Calculations on tungsten molybdenum selenide (WMoSe4) (P-6m2) ((0001) plane strained biaxially by -1.2%) with PBE+D3(BJ) yield an average electron effective mass of 0.45 m₀.
With PBE+U, we obtain for hafnium zirconium titanium oxide (HfZr2TiO8) (Pm) ([100] axis strained by +3.6%, remaining dimensions unchanged) an average electron effective mass of 1.21 m₀.
With GFN1-xTB (tight binding), we obtain for WMo3S8 (P-6m2) (-0.75% uniaxial strain along [11-20]) an average electron effective mass of 0.92 m₀.
Calculations on MgZn5O6 (P3m1) (+1% biaxial strain in the (0001) plane) with GGA-PBE yield an average electron effective mass of 0.20 m₀.
With r²SCAN, we obtain for potassium chloride (KCl) an average electron effective mass of 0.45 m₀. Measurements on it find an electron mass of 0.9 m_e (polaron mass, approximate, cyclotron resonance).
Calculations on Be2InN2Cl (P-6m2) with GGA-PBE yield an average electron effective mass of 0.26 m₀.
With PW91, we obtain for potassium thallium iodide (KTlI2) (P-3m1) an average electron effective mass of 0.36 m₀.
With r²SCAN, we obtain for rubidium silver oxide (RbAgO) (I4/mmm) ((100) plane strained biaxially by -1.5%) an average electron effective mass of 0.55 m₀.
Calculations on PbTiO2Se (P4mm) with GGA-PBEsol (remark: doubtful) yield an average electron effective mass of 0.83 m₀.
With PBEsol+D3(BJ), we obtain for Ga4TeSe3 (P3m1) (3 GPa) an average electron effective mass of 0.29 m₀.
Calculations on a sheet of cadmium zinc chloride (CdZnCl4) with LDA+U yield an average electron effective mass of 0.41 m₀.
Calculations on Ruddlesden–Popper KLaTiO4 ((001) plane strained biaxially by +1.6%) with r²SCAN yield an average electron effective mass of 0.88 m₀.
With GGA-PBEsol, we obtain for InGa2Sb2As (P3m1) (at 6 GPa) (remark: doubtful: the gap is so narrow that the bands may be inverted) an average electron effective mass of 0.03 m₀.
Calculations on Mg3H4O5 (P-3m1) (uniaxially strained by +2% along [1-100]) with r2SCAN+D3(BJ) yield an average electron effective mass of 0.45 m₀.
Calculations on a sheet of cadmium bromide (CdBr2) (keeping the CdCl2 lattice) with GLLB-SC yield an average electron effective mass of 0.43 m₀.
Calculations on Cd2Zn2S3Se (P3m1) with PBE+D3 yield an average electron effective mass of 0.13 m₀.
Calculations on cadmium tin fluoride (CdSnF4) (R-3m) with LDA yield an average electron effective mass of 0.53 m₀.
With LDA, we obtain for SnSe2 (Ibam) an average electron effective mass of 0.48 m₀. In the lab, SnSe2 (trigonal, P-3m1) shows an electron mass of 2.9 m_e (density-of-states).
With GGA-PBEsol, we obtain for lanthanum yttrium aluminum oxide (LaY5Al2O12) (Cm) (under +2.25% shear between [001] and [010]) an average electron effective mass of 0.50 m₀.
Calculations on magnesium zirconium oxide (Mg2ZrO4) (Fd-3m) with WC yield an average electron effective mass of 0.39 m₀.
Calculations on wurtzite SiC with GGA-PBEsol yield an average electron effective mass of 0.35 m₀. As measured, SiC (α, wurtzite, P63mc) has an electron mass of 0.6 m_e.
With LDA, we obtain for Ge2SSe (Pmn21) (+2.4% biaxial strain parallel to (010), zero out-of-plane strain) an average electron effective mass of 0.24 m₀.
With r²SCAN, we obtain for SnSi2O6 (C2) an average electron effective mass of 0.58 m₀.
With r2SCAN+SOC, we obtain for Pb3WO5BrCl (Cmcm) (-3% biaxial strain in the (010) plane) (remark: doubtful) an average electron effective mass of 1.78 m₀.
With GGA-PBE, we obtain for Ge3SnTi2O9 (P4/mmm) an average electron effective mass of 0.30 m₀.
Calculations on tungsten molybdenum sulfide (WMoS4) (R3m) with PBE+D3(BJ) yield an average electron effective mass of 0.59 m₀.
With r²SCAN, we obtain for a sheet of WMoS2Te2 an average electron effective mass of 0.46 m₀.
With r²SCAN, we obtain for KSrZrNbO6 (P42/mmc) an average electron effective mass of 0.53 m₀.
With GGA-PBE, we obtain for scandium gallium oxide (Sc3GaO6) (R3) (keeping the In3GaO6 lattice) (remark: doubtful) an average electron effective mass of 1.72 m₀.
With LDA, we obtain for K2SnSe3 (P-1) an average electron effective mass of 0.29 m₀.
Calculations on AgYF2I2 (R3m) with PBE+rVV10L yield an average electron effective mass of 0.49 m₀.
Calculations on Tl3AsS3 (R3m) (at 0.5 GPa) with GGA-PBE yield an average electron effective mass of 0.40 m₀.